DFT results

Ti-alloyed polar Pca2₁ ZrO2 with Ti on 6.25% of cation sites ((001) film, +2% biaxial strain, Zr30Ti2O64 SQS cell, homogeneous polarization switching with polar and spacer layers interchanged) was studied in DFT-LDA (remark: not checked against measurements; probably an upper bound), where its transition-state energy for polarization switching, relative to the initial polar state equals 11.8 meV per formula unit. Cr-substituted wurtzite AlN (16.7% cation-site substitution) (stress-free, one Al40Cr8N48 SQS, homogeneous ferroelectric reversal along the path through the layered-hexagonal nonpolar reference) was studied in HSE06 on r2SCAN+rVV10 geometries (remark: not checked against measurements; an electronic state is unsure), where its transition-state energy for polarization switching, relative to the initial polar state equals 101.6 meV per formula unit. strontium-doped HfO2 in the polar Pca2_1 phase, Sr on 3.12% of cation sites with compensating V_O on 1.56% of O sites ((111) film, -2% biaxial strain, Hf31SrO63 SQS cell, homogeneous polarization switching with polar and spacer layers interchanged) was studied in GGA-PBEsol (remark: not checked against measurements), where its transition-state energy for polarization switching, relative to the initial polar state equals 59.5 meV per formula unit, its end-point energy difference of the switching path (final minus initial) at fixed dopant arrangement equals 32.2 meV per formula unit and its spontaneous polarisation along c, taken as half the switched charge equals 52.4 μC cm⁻². polar orthorhombic (Pca21) ZrO2 with La on 6.25% of the cation sites and compensating vacancies on 1.56% of the O sites, with the dopants filling adjacent cation planes in turn, normal to the polar phase's c axis (stress-free, Zr30La2O63 cell, uniform polarization reversal through the tetragonal structure) was studied in GGA-PBEsol (remark: not checked against measurements), where its transition-state energy for polarization switching, relative to the initial polar state equals 41.4 meV per formula unit, its end-point energy difference of the switching path (final minus initial) at fixed dopant arrangement equals 33.7 meV per formula unit and its spontaneous polarisation along c, taken as half the switched charge equals 51.2 μC cm⁻². Al,F-codoped polar orthorhombic HfO2 (Pca2₁) with Al on 12.5% of cation sites and F on 6.25% of anion sites (no applied stress, one quasirandom Hf28Al4O60F4 supercell, single-domain homogeneous reversal, Pbcm-mediated, O crossing from one side of the cation planes to the other) was studied in r²SCAN (remark: not checked against measurements; a more distorted form of the stress-free polar phase is lower), where its transition-state energy for polarization switching, relative to the initial polar state equals 170.9 meV per formula unit, its end-point energy difference of the switching path (final minus initial) at fixed dopant arrangement equals 6.4 meV per formula unit and its spontaneous polarisation along c, taken as half the switched charge equals 84.3 μC cm⁻². barium-doped ZrO2 in the polar Pca2_1 phase, Ba on 3.12% of cation sites with compensating V_O on 1.56% of O sites ((111) thin film, +3% epitaxial strain, one Zr31BaO63 SQS supercell, lowest unconstrained path found for ferroelectric switching of 32 f.u.) was studied in DFT-LDA (remark: not checked against measurements), where its transition-state energy for polarization switching, relative to the initial polar state equals 14.8 meV per formula unit. Al-substituted wurtzite Ga0.75Sc0.25N (16.7% cation-site substitution) (zero stress, single Ga28Sc12Al8N48 SQS, lowest-energy unconstrained switching path found, 48 f.u. reversed) was studied in r2SCAN+rVV10 (remark: not checked against measurements), where its transition-state energy for polarization switching, relative to the initial polar state equals 89.7 meV per formula unit. polar orthorhombic (Pca21) Hf0.5Zr0.5O2 with Zn on 6.25% of the cation sites and compensating vacancies on 3.12% of the O sites (stress-free, one quasi-random Hf15Zr15Zn2O62 cell, uniform polarization reversal through the tetragonal structure) was studied in DFT-LDA (remark: not checked against measurements), where its transition-state energy for polarization switching, relative to the initial polar state equals 29.0 meV per formula unit, its end-point energy difference of the switching path (final minus initial) at fixed dopant arrangement equals 6.2 meV per formula unit and its spontaneous polarisation along c, taken as half the switched charge equals 47.6 μC cm⁻². Ce-alloyed polar Pca2₁ HfO2 with Ce on 6.25% of cation sites ((111) thin film, -3% epitaxial strain, one Hf30Ce2O64 SQS supercell, lowest unconstrained path found for ferroelectric switching of 32 f.u.) was studied in DFT-LDA (remark: not checked against measurements; the path passes a structure below both polar states; the saddle is unconfirmed), where its transition-state energy for polarization switching, relative to the initial polar state equals 14.2 meV per formula unit. C-alloyed polar Pca2₁ HfO2 with C on 6.25% of cation sites (unstressed, one Hf30C2O64 SQS, uniform polarization inversion, polar → tetragonal → reversed polar) was studied in GGA-PBEsol (remark: not checked against measurements; the tetragonal structure is no minimum here, so the path may pass by others), where its transition-state energy for polarization switching, relative to the initial polar state equals 105.3 meV per formula unit, its end-point energy difference of the switching path (final minus initial) at fixed dopant arrangement equals -2.7 meV per formula unit and its spontaneous polarisation along c, taken as half the switched charge equals 50.7 μC cm⁻². cadmium-doped Hf0.5Zr0.5O2 in the polar Pca2_1 phase, Cd on 3.12% of cation sites with compensating V_O on 1.56% of O sites (zero stress, single Zr16Hf15CdO63 SQS cell, homogeneous polarization switching with polar and spacer layers interchanged) was studied in r2SCAN+rVV10 (remark: not checked against measurements; the band's highest image may be no saddle; another path to the same state is lower), where its transition-state energy for polarization switching, relative to the initial polar state equals 105.0 meV per formula unit. Ta,N-codoped polar orthorhombic Hf0.5Zr0.5O2 (Pca2₁) with Ta on 3.12% of cation sites and N on 1.56% of anion sites (zero stress, single Zr16Hf15TaO63N SQS cell, homogeneous polarization switching with polar and spacer layers interchanged) was studied in r²SCAN (remark: not checked against measurements; another path to the same state is lower), where its transition-state energy for polarization switching, relative to the initial polar state equals 66.6 meV per formula unit. Within r²SCAN, Ta,N-codoped polar orthorhombic ZrO2 (Pca2₁) with Ta on 12.5% of cation sites and N on 6.25% of anion sites (zero stress, single Zr28Ta4O60N4 SQS cell, homogeneous polarization switching with polar and spacer layers interchanged) (remark: not checked against measurements; another path to the same state is lower) is found to have a transition-state energy for polarization switching, relative to the initial polar state of 64.5 meV per formula unit. Within r2SCAN+rVV10, polar orthorhombic ZrO2 containing Si on 6.25% of cation sites and uncompensated V_O on 1.56% of O sites (zero stress, single Zr30Si2O63 SQS cell, homogeneous polarization switching with polar and spacer layers interchanged) (remark: not checked against measurements) is found to have a transition-state energy for polarization switching, relative to the initial polar state of 31.8 meV per formula unit, an end-point energy difference of the switching path (final minus initial) at fixed dopant arrangement of 25.6 meV per formula unit and a spontaneous polarisation along c, taken as half the switched charge of 41.7 μC cm⁻². Within r2SCAN+rVV10, Lu-substituted wurtzite GaN (16.7% cation-site substitution) ((0001) thin film, -1% epitaxial strain, one Ga40Lu8N48 SQS supercell, lowest unconstrained path found for ferroelectric switching of 48 f.u.) (remark: not checked against measurements) is found to have a transition-state energy for polarization switching, relative to the initial polar state of 104.3 meV per formula unit. wurtzite GaN with B on 16.7% of the cation sites ((0001) film at -1% biaxial strain, one quasi-random Ga40B8N48 cell, uniform polarization reversal through the layered hexagonal structure) was studied in HSE06 on r2SCAN+rVV10 geometries (remark: not checked against measurements), where its transition-state energy for polarization switching, relative to the initial polar state equals 419.8 meV per formula unit. B-substituted wurtzite AlN (20.8% cation-site substitution) (stress-free, one Al38B10N48 SQS, homogeneous ferroelectric reversal along the path through the layered-hexagonal nonpolar reference) was studied in r²SCAN (remark: not checked against measurements), where its transition-state energy for polarization switching, relative to the initial polar state equals 319.7 meV per formula unit and its end-point energy difference of the switching path (final minus initial) at fixed dopant arrangement equals 0.9 meV per formula unit. Within r²SCAN, polar orthorhombic (Pca21) HfO2 with Lu on 3.12% of the cation sites and Nb on 3.12% of the cation sites (stress-free, one quasi-random Hf30LuNbO64 cell, lowest unconstrained path found for polarization reversal in 32 formula units) (remark: not checked against measurements) is found to have a transition-state energy for polarization switching, relative to the initial polar state of 63.1 meV per formula unit. gadolinium-doped ZrO2 in the polar Pca2_1 phase, Gd on 6.25% of cation sites with compensating V_O on 1.56% of O sites ((001) thin film, -2% epitaxial strain, one Zr30Gd2O63 SQS supercell, lowest unconstrained path found for ferroelectric switching of 32 f.u.) was studied in GGA-PBEsol (remark: not checked against measurements), where its transition-state energy for polarization switching, relative to the initial polar state equals 19.5 meV per formula unit. the polar Pca2₁ phase of HfO2 with 3.12 cat.% Y and 3.12 cat.% Ta (zero stress, single Hf30YTaO64 SQS cell, homogeneous polarization switching with polar and spacer layers interchanged) was studied in r²SCAN (remark: not checked against measurements; another path to the same state is lower), where its transition-state energy for polarization switching, relative to the initial polar state equals 58.5 meV per formula unit. wurtzite Al0.75Sc0.25N:Zr with 6.25% cation-site substitution and 2.08% of cation sites vacant for charge compensation (zero stress, single Al32Sc12Zr3N48 SQS, lowest-energy unconstrained switching path found, 48 f.u. reversed) was studied in DFT-LDA (remark: not checked against measurements), where its transition-state energy for polarization switching, relative to the initial polar state equals 46.4 meV per formula unit. B-substituted wurtzite AlN (4.17% cation-site substitution) (zero stress, single Al46B2N48 SQS, lowest-energy unconstrained switching path found, 48 f.u. reversed) was studied in HSE06 on r2SCAN+rVV10 geometries (remark: not checked against measurements), where its transition-state energy for polarization switching, relative to the initial polar state equals 84.0 meV per formula unit. wurtzite AlN co-doped with Mg (8.33% of cation sites) and Ti (8.33% of cation sites) ((0001) film, 0% biaxial strain, Al40Mg4Ti4N48 SQS cell, homogeneous polarization switching via the h-BN-like structure) was studied in DFT-LDA (remark: not checked against measurements), where its transition-state energy for polarization switching, relative to the initial polar state equals 284.1 meV per formula unit, its end-point energy difference of the switching path (final minus initial) at fixed dopant arrangement equals 5.5 meV per formula unit and its spontaneous polarisation along c, taken as half the switched charge equals 129.6 μC cm⁻². Within DFT-LDA, magnesium-doped ZrO2 in the polar Pca2_1 phase, Mg on 3.12% of cation sites with compensating V_O on 1.56% of O sites ((001) thin film, 0% epitaxial strain, one Zr31MgO63 SQS supercell, lowest unconstrained path found for ferroelectric switching of 32 f.u.) (remark: not checked against measurements; the path passes a structure below both polar states) is found to have a transition-state energy for polarization switching, relative to the initial polar state of 30.1 meV per formula unit. Within HSE06 on r2SCAN+rVV10 geometries, oxygen-deficient wurtzite ZnO (2.08% of O sites vacant, no charge compensation) (Zn48O47 cell relaxed to zero stress, P reversal in 48 f.u., lowest-energy path obtained with no constraints imposed) (remark: not checked against measurements) is found to have a transition-state energy for polarization switching, relative to the initial polar state of 52.8 meV per formula unit. polar orthorhombic (Pca21) HfO2 with Co on 9.38% of the cation sites and compensating vacancies on 4.69% of the O sites (stress-free, one quasi-random Hf29Co3O61 cell, lowest unconstrained path found for polarization reversal in 32 formula units) was studied in r²SCAN (remark: not checked against measurements), where its transition-state energy for polarization switching, relative to the initial polar state equals 18.7 meV per formula unit. polar Pca2₁ orthorhombic HfO2 ((111) film at -2% in-plane biaxial strain, single-domain switching, cross-plane oxygen motion through Pbcm) was studied in r²SCAN (remark: not checked against measurements), where its transition-state energy for polarization switching, relative to the initial polar state equals 165.8 meV per formula unit and its spontaneous polarisation along c, taken as half the switched charge equals 67.5 μC cm⁻². Within r2SCAN+rVV10, Sr-substituted wurtzite ZnO (33.3% cation-site substitution) (stress-free, one Zn32Sr16O48 SQS, homogeneous ferroelectric reversal along the path through the layered-hexagonal nonpolar reference) (remark: not checked against measurements) is found to have a transition-state energy for polarization switching, relative to the initial polar state of 119.8 meV per formula unit, an end-point energy difference of the switching path (final minus initial) at fixed dopant arrangement of -8.0 meV per formula unit and a spontaneous polarisation along c, taken as half the switched charge of 67.8 μC cm⁻². Er-substituted wurtzite GaN (50% cation-site substitution) (stress-free, one Ga24Er24N48 SQS, homogeneous ferroelectric reversal along the path through the layered-hexagonal nonpolar reference) was studied in r2SCAN+rVV10 (remark: not checked against measurements), where its transition-state energy for polarization switching, relative to the initial polar state equals 140.8 meV per formula unit, its end-point energy difference of the switching path (final minus initial) at fixed dopant arrangement equals 6.6 meV per formula unit and its spontaneous polarisation along c, taken as half the switched charge equals 89.1 μC cm⁻². Within r2SCAN+rVV10, Ti-alloyed polar Pca2₁ ZrO2 with Ti on 6.25% of cation sites (zero stress, single Zr30Ti2O64 SQS cell, homogeneous polarization switching with polar and spacer layers interchanged) (remark: not checked against measurements; the band's highest image may be no saddle; another path to the same state is lower) is found to have a transition-state energy for polarization switching, relative to the initial polar state of 83.7 meV per formula unit. strontium-doped ZrO2 in the polar Pca2_1 phase, Sr on 3.12% of cation sites with compensating V_O on 1.56% of O sites ((111)-oriented film at -1% epitaxial strain, biaxial, one Zr31SrO63 special quasirandom structure, uniform switching through the t-phase) was studied in r2SCAN+rVV10 (remark: not checked against measurements), where its transition-state energy for polarization switching, relative to the initial polar state equals 44.2 meV per formula unit, its end-point energy difference of the switching path (final minus initial) at fixed dopant arrangement equals 31.5 meV per formula unit, its spontaneous polarisation along c, taken as half the switched charge equals 50.3 μC cm⁻² and its out-of-plane Ps equals 29.7 μC cm⁻². lead-doped Hf0.5Zr0.5O2 in the polar Pca2_1 phase, Pb on 6.25% of cation sites with compensating V_O on 3.12% of O sites (zero stress, single Hf15Zr15Pb2O62 SQS cell, homogeneous polarization switching with polar and spacer layers interchanged) was studied in HSE06 on r2SCAN+rVV10 geometries (remark: not checked against measurements), where its transition-state energy for polarization switching, relative to the initial polar state equals 63.4 meV per formula unit.